formula; space group; system; theory; result
rhombohedral Ni4PdCo3; R3m; Cu-on-Ni substitution (site 2 of 4), 25% Cu-doped; r²SCAN; "density of states within about 0.4 eV of the Fermi energy 0.960 states/eV per atom; DOS spin polarization near EF -69.14 %; total spin magnetic moment of the cell 7.984 μ_B; maximum local spin moment 2.060 μ_B"
orthorhombic CuBa2O3; Immm; Ce-on-Ba substitution, 1 out of 10; HSE06; density of states within about 0.4 eV of the Fermi energy 0.120 states/eV per atom
tetragonal CuZr4P; P4/mcc; neutral P on the Cu site, calculated in a cell of 24 atoms; LDA; density of states within about 0.4 eV of the Fermi energy 0.864 states/eV per atom
cubic Ni4ScMg; F-43m; Zn-on-Ni substitution, 1 out of 16; rVV10; density of states within about 0.4 eV of the Fermi energy 0.767 states/eV per atom